Computed values

According to r2SCAN+rVV10, a surface Al atom (bonded to 6 Ru and 2 Al, and to C and Pt of the adsorbate; 0.2 Å above the adsorbate-free surface's top heavy atom) beside intact adsorbed Pt(MeCp)Me3 on clean RuAl(110) (surface coverage 1.00 nm⁻²) (remark: partly dissociated, with a bond stretched by over 18%; at best metastable, as a reacted form is lower) has a shortest bond length Al-Ru of 2.57 Å, a longest bond length Al-Ru of 2.70 Å, a shortest bond length Al-Al of 2.94 Å, a longest bond length Al-Al of 3.00 Å, a bond length Al-C (to the adsorbate) of 2.30 Å and a bond length Al-Pt (to the adsorbate) of 2.73 Å.